compound & case & functional & remark & isotropic ⁹¹Zr hyperfine coupling a [MHz] \\
\hline
m-zirconium oxide & C-La pair ($\mathrm{C_{O}}$–$\mathrm{La_{Zr}}$), charge 0, spin 1/2, on the O site with 4 Zr at a mean 2.21 Å, about C1 symmetry, nucleus: Zr with 6 O at 2.03 to 2.22 Å and 1 C at 2.54 Å, 2.54 Å from the atom with the most spin & DD-PBE0 on HSE06 geometries & the isotropic part is numerically unsure by about 3 MHz; the isotropic part lacks core polarization & -48.0 \\